Calculated properties

[r2SCAN meta-GGA] interstitial O at the Σ27 35.4° asymmetric GB (1 -4 1)/(-11 -4 5) in fcc Rh, stability rank 132 (of 146 sites, from the most stable down) by ML interatomic potential, 1.09 solute atoms per nm² of area: d_min(O-Rh) = 1.98 Å, Bader charge q_B of the O impurity = -0.89 e, Voronoi cell volume of the O solute = 10.6 Å³